Relaxed structures from a DFT study of ZrC (Fm-3m); in shear on (111) along [11-2]

They can include metastable forms, forms that only their symmetry keeps from distorting, and reference structures, such as a clean host or a free molecule. Many lattices were held, and may come from another functional.

The crystal (ZrC), relaxed in r2SCAN with its shear strain held at 1.4% and its other strains free:
{"group": "C2/m", "cell": {"a": 5.747, "b": 3.331, "c": 3.355, "beta": 125.44}, "sites": [["C", "2d", 0, 0.5, 0.5], ["Zr", "2a", 0, 0, 0]]}

The crystal (ZrC), relaxed in r2SCAN with its shear strain held at 3.5% and its other strains free:
{"group": "C2/m", "cell": {"a": 5.716, "b": 3.33, "c": 3.391, "beta": 125.76}, "sites": [["C", "2d", 0, 0.5, 0.5], ["Zr", "2a", 0, 0, 0]]}

The crystal (ZrC), relaxed in r2SCAN with its shear strain held at 7% and its other strains free:
{"group": "C2/m", "cell": {"a": 5.676, "b": 3.327, "c": 3.455, "beta": 126.4}, "sites": [["C", "2d", 0, 0.5, 0.5], ["Zr", "2a", 0, 0, 0]]}

The crystal (ZrC), relaxed in r2SCAN with its shear strain held at 10.5% and its other strains free:
{"group": "C2/m", "cell": {"a": 5.653, "b": 3.325, "c": 3.526, "beta": 127.18}, "sites": [["C", "2d", 0, 0.5, 0.5], ["Zr", "2a", 0, 0, 0]]}

The crystal (ZrC), relaxed in r2SCAN with its shear strain held at 14% and its other strains free:
{"group": "C2/m", "cell": {"a": 5.645, "b": 3.321, "c": 3.603, "beta": 128.05}, "sites": [["C", "2d", 0, 0.5, 0.5], ["Zr", "2a", 0, 0, 0]]}

The crystal (ZrC), relaxed in r2SCAN with its shear strain held at 17.5% and its other strains free:
{"group": "C2/m", "cell": {"a": 5.652, "b": 3.317, "c": 3.685, "beta": 128.99}, "sites": [["C", "2d", 0, 0.5, 0.5], ["Zr", "2a", 0, 0, 0]]}

The crystal (ZrC), relaxed in r2SCAN with its shear strain held at 21% and its other strains free:
{"group": "C2/m", "cell": {"a": 5.675, "b": 3.313, "c": 3.771, "beta": 130.02}, "sites": [["C", "2d", 0, 0.5, 0.5], ["Zr", "2a", 0, 0, 0]]}

The crystal (ZrC), relaxed in r2SCAN with its shear strain held at 24.5% and its other strains free:
{"group": "C2/m", "cell": {"a": 5.71, "b": 3.309, "c": 3.861, "beta": 131.1}, "sites": [["C", "2d", 0, 0.5, 0.5], ["Zr", "2a", 0, 0, 0]]}

The crystal (ZrC), relaxed in r2SCAN with its shear strain held at 28% and its other strains free:
{"group": "C2/m", "cell": {"a": 5.757, "b": 3.305, "c": 3.954, "beta": 132.21}, "sites": [["C", "2d", 0, 0.5, 0.5], ["Zr", "2a", 0, 0, 0]]}

The crystal (ZrC), relaxed in r2SCAN with its shear strain held at 31.5% and its other strains free:
{"group": "C2/m", "cell": {"a": 5.817, "b": 3.302, "c": 4.051, "beta": 133.36}, "sites": [["C", "2d", 0, 0.5, 0.5], ["Zr", "2a", 0, 0, 0]]}

The crystal (ZrC), relaxed in r2SCAN with its shear strain held at 35% and its other strains free:
{"group": "C2/m", "cell": {"a": 5.892, "b": 3.298, "c": 4.151, "beta": 134.54}, "sites": [["C", "2d", 0, 0.5, 0.5], ["Zr", "2a", 0, 0, 0]]}

The crystal (ZrC), relaxed in r2SCAN with its shear strain held at 38.5% and its other strains free:
{"group": "C2/m", "cell": {"a": 5.939, "b": 3.293, "c": 4.174, "beta": 134.24}, "sites": [["C", "2c", 0, 0, 0.5], ["Zr", "2a", 0, 0, 0]]}

The crystal (ZrC), relaxed in r2SCAN with its shear strain held at 42% and its other strains free:
{"group": "C2/m", "cell": {"a": 5.957, "b": 3.288, "c": 4.151, "beta": 132.95}, "sites": [["C", "2c", 0, 0, 0.5], ["Zr", "2a", 0, 0, 0]]}

The crystal (ZrC), relaxed in r2SCAN with its shear strain held at 49% and its other strains free:
{"group": "C2/m", "cell": {"a": 5.977, "b": 3.277, "c": 4.121, "beta": 130.05}, "sites": [["C", "2c", 0, 0, 0.5], ["Zr", "2a", 0, 0, 0]]}

The crystal (ZrC), relaxed in r2SCAN with its shear strain held at 52.5% and its other strains free:
{"group": "C2/m", "cell": {"a": 5.971, "b": 3.262, "c": 4.114, "beta": 128.34}, "sites": [["C", "2c", 0, 0, 0.5], ["Zr", "2a", 0, 0, 0]]}

The crystal (ZrC), relaxed in r2SCAN with its shear strain held at 45.5% and its other strains free:
{"group": "C2/m", "cell": {"a": 5.966, "b": 3.283, "c": 4.133, "beta": 131.51}, "sites": [["C", "2c", 0, 0, 0.5], ["Zr", "2a", 0, 0, 0]]}

The crystal (ZrC), relaxed in PBEsol with its shear strain held at 1.4% and its other strains free:
{"group": "C2/m", "cell": {"a": 5.697, "b": 3.3, "c": 3.326, "beta": 125.42}, "sites": [["C", "2d", 0, 0.5, 0.5], ["Zr", "2a", 0, 0, 0]]}

The crystal (ZrC), relaxed in PBEsol with its shear strain held at 3.5% and its other strains free:
{"group": "C2/m", "cell": {"a": 5.666, "b": 3.296, "c": 3.362, "beta": 125.71}, "sites": [["C", "2d", 0, 0.5, 0.5], ["Zr", "2a", 0, 0, 0]]}

The crystal (ZrC), relaxed in PBEsol with its shear strain held at 7% and its other strains free:
{"group": "C2/m", "cell": {"a": 5.628, "b": 3.29, "c": 3.428, "beta": 126.32}, "sites": [["C", "2d", 0, 0.5, 0.5], ["Zr", "2a", 0, 0, 0]]}

The crystal (ZrC), relaxed in PBEsol with its shear strain held at 10.5% and its other strains free:
{"group": "C2/m", "cell": {"a": 5.606, "b": 3.283, "c": 3.5, "beta": 127.06}, "sites": [["C", "2d", 0, 0.5, 0.5], ["Zr", "2a", 0, 0, 0]]}

The crystal (ZrC), relaxed in PBEsol with its shear strain held at 14% and its other strains free:
{"group": "C2/m", "cell": {"a": 5.601, "b": 3.275, "c": 3.577, "beta": 127.94}, "sites": [["C", "2d", 0, 0.5, 0.5], ["Zr", "2a", 0, 0, 0]]}

The crystal (ZrC), relaxed in PBEsol with its shear strain held at 17.5% and its other strains free:
{"group": "C2/m", "cell": {"a": 5.61, "b": 3.266, "c": 3.659, "beta": 128.89}, "sites": [["C", "2d", 0, 0.5, 0.5], ["Zr", "2a", 0, 0, 0]]}

The crystal (ZrC), relaxed in PBEsol with its shear strain held at 21% and its other strains free:
{"group": "C2/m", "cell": {"a": 5.633, "b": 3.257, "c": 3.745, "beta": 129.93}, "sites": [["C", "2d", 0, 0.5, 0.5], ["Zr", "2a", 0, 0, 0]]}

The crystal (ZrC), relaxed in PBEsol with its shear strain held at 24.5% and its other strains free:
{"group": "C2/m", "cell": {"a": 5.67, "b": 3.248, "c": 3.836, "beta": 130.99}, "sites": [["C", "2d", 0, 0.5, 0.5], ["Zr", "2a", 0, 0, 0]]}

The crystal (ZrC), relaxed in PBEsol with its shear strain held at 28% and its other strains free:
{"group": "C2/m", "cell": {"a": 5.719, "b": 3.238, "c": 3.929, "beta": 132.12}, "sites": [["C", "2d", 0, 0.5, 0.5], ["Zr", "2a", 0, 0, 0]]}

The crystal (ZrC), relaxed in PBEsol with its shear strain held at 31.5% and its other strains free:
{"group": "C2/m", "cell": {"a": 5.783, "b": 3.229, "c": 4.027, "beta": 133.28}, "sites": [["C", "2d", 0, 0.5, 0.5], ["Zr", "2a", 0, 0, 0]]}

The crystal (ZrC), relaxed in PBEsol with its shear strain held at 35% and its other strains free:
{"group": "C2/m", "cell": {"a": 5.86, "b": 3.219, "c": 4.127, "beta": 134.49}, "sites": [["C", "2d", 0, 0.5, 0.5], ["Zr", "2a", 0, 0, 0]]}

The crystal (ZrC), relaxed in PBEsol with its shear strain held at 38.5% and its other strains free:
{"group": "C2/m", "cell": {"a": 5.91, "b": 3.21, "c": 4.157, "beta": 134.28}, "sites": [["C", "2c", 0, 0, 0.5], ["Zr", "2a", 0, 0, 0]]}

The crystal (ZrC), relaxed in PBEsol with its shear strain held at 45.5% and its other strains free:
{"group": "C2/m", "cell": {"a": 5.941, "b": 3.182, "c": 4.121, "beta": 131.56}, "sites": [["C", "2c", 0, 0, 0.5], ["Zr", "2a", 0, 0, 0]]}

The crystal (ZrC), relaxed in PBEsol with its shear strain held at 49% and its other strains free:
{"group": "C2/m", "cell": {"a": 5.946, "b": 3.155, "c": 4.114, "beta": 129.97}, "sites": [["C", "2c", 0, 0, 0.5], ["Zr", "2a", 0, 0, 0]]}

The crystal (ZrC), relaxed in PBEsol with its shear strain held at 42% and its other strains free:
{"group": "C2/m", "cell": {"a": 5.925, "b": 3.196, "c": 4.136, "beta": 132.93}, "sites": [["C", "2c", 0, 0, 0.5], ["Zr", "2a", 0, 0, 0]]}

The crystal (ZrC), relaxed in RPBE with its shear strain held at 1.4% and its other strains free:
{"group": "C2/m", "cell": {"a": 5.773, "b": 3.346, "c": 3.37, "beta": 125.44}, "sites": [["C", "2d", 0, 0.5, 0.5], ["Zr", "2a", 0, 0, 0]]}

The crystal (ZrC), relaxed in RPBE with its shear strain held at 3.5% and its other strains free:
{"group": "C2/m", "cell": {"a": 5.742, "b": 3.344, "c": 3.406, "beta": 125.75}, "sites": [["C", "2d", 0, 0.5, 0.5], ["Zr", "2a", 0, 0, 0]]}

The crystal (ZrC), relaxed in RPBE with its shear strain held at 7% and its other strains free:
{"group": "C2/m", "cell": {"a": 5.702, "b": 3.341, "c": 3.472, "beta": 126.38}, "sites": [["C", "2d", 0, 0.5, 0.5], ["Zr", "2a", 0, 0, 0]]}

The crystal (ZrC), relaxed in RPBE with its shear strain held at 10.5% and its other strains free:
{"group": "C2/m", "cell": {"a": 5.68, "b": 3.338, "c": 3.544, "beta": 127.16}, "sites": [["C", "2d", 0, 0.5, 0.5], ["Zr", "2a", 0, 0, 0]]}

The crystal (ZrC), relaxed in RPBE with its shear strain held at 14% and its other strains free:
{"group": "C2/m", "cell": {"a": 5.673, "b": 3.334, "c": 3.621, "beta": 128.01}, "sites": [["C", "2d", 0, 0.5, 0.5], ["Zr", "2a", 0, 0, 0]]}

The crystal (ZrC), relaxed in RPBE with its shear strain held at 17.5% and its other strains free:
{"group": "C2/m", "cell": {"a": 5.682, "b": 3.33, "c": 3.704, "beta": 128.98}, "sites": [["C", "2d", 0, 0.5, 0.5], ["Zr", "2a", 0, 0, 0]]}

The crystal (ZrC), relaxed in RPBE with its shear strain held at 21% and its other strains free:
{"group": "C2/m", "cell": {"a": 5.705, "b": 3.325, "c": 3.791, "beta": 130.0}, "sites": [["C", "2d", 0, 0.5, 0.5], ["Zr", "2a", 0, 0, 0]]}

The crystal (ZrC), relaxed in RPBE with its shear strain held at 24.5% and its other strains free:
{"group": "C2/m", "cell": {"a": 5.741, "b": 3.322, "c": 3.882, "beta": 131.06}, "sites": [["C", "2d", 0, 0.5, 0.5], ["Zr", "2a", 0, 0, 0]]}

The crystal (ZrC), relaxed in RPBE with its shear strain held at 28% and its other strains free:
{"group": "C2/m", "cell": {"a": 5.791, "b": 3.317, "c": 3.978, "beta": 132.17}, "sites": [["C", "2d", 0, 0.5, 0.5], ["Zr", "2a", 0, 0, 0]]}

The crystal (ZrC), relaxed in RPBE with its shear strain held at 31.5% and its other strains free:
{"group": "C2/m", "cell": {"a": 5.852, "b": 3.313, "c": 4.075, "beta": 133.32}, "sites": [["C", "2d", 0, 0.5, 0.5], ["Zr", "2a", 0, 0, 0]]}

The crystal (ZrC), relaxed in RPBE with its shear strain held at 35% and its other strains free:
{"group": "C2/m", "cell": {"a": 5.932, "b": 3.308, "c": 4.178, "beta": 134.51}, "sites": [["C", "2d", 0, 0.5, 0.5], ["Zr", "2a", 0, 0, 0]]}

The crystal (ZrC), relaxed in RPBE with its shear strain held at 38.5% and its other strains free:
{"group": "C2/m", "cell": {"a": 5.98, "b": 3.304, "c": 4.204, "beta": 134.27}, "sites": [["C", "2c", 0, 0, 0.5], ["Zr", "2a", 0, 0, 0]]}

The crystal (ZrC), relaxed in RPBE with its shear strain held at 45.5% and its other strains free:
{"group": "C2/m", "cell": {"a": 6.017, "b": 3.294, "c": 4.168, "beta": 131.61}, "sites": [["C", "2c", 0, 0, 0.5], ["Zr", "2a", 0, 0, 0]]}

The crystal (ZrC), relaxed in RPBE with its shear strain held at 49% and its other strains free:
{"group": "C2/m", "cell": {"a": 6.027, "b": 3.285, "c": 4.158, "beta": 130.11}, "sites": [["C", "2c", 0, 0, 0.5], ["Zr", "2a", 0, 0, 0]]}

The crystal (ZrC), relaxed in RPBE with its shear strain held at 42% and its other strains free:
{"group": "C2/m", "cell": {"a": 5.998, "b": 3.298, "c": 4.184, "beta": 132.96}, "sites": [["C", "2c", 0, 0, 0.5], ["Zr", "2a", 0, 0, 0]]}
